Computed values

Compound; Symmetry; Theory; Remark; Result
Sr2CdO2ClBr; I4mm; MS1; -; hole conductivity effective mass (directional harmonic mean) 0.611 m0
AlGa3GeO8; Cm; DFT (r2SCAN); -; "hole conductivity effective mass (directional harmonic mean) 3.186 m0; highest Γ-point phonon frequency of the simulation cell 832.2 1/cm; energy of mixing ΔE_mix (reference states: Ga4GeO8 and Al4GeO8, both in space group C2/m) -0.987 meV atom⁻¹"
KGaGeSe3S; P1; HISS; doubtful; hole conductivity effective mass (directional harmonic mean) 1.055 m0
Na2ZnSnSe4; I-42m; DFT (r2SCAN); -; "hole conductivity effective mass (directional harmonic mean) 1.374 m0; highest Γ-point phonon frequency of the simulation cell 242.3 1/cm"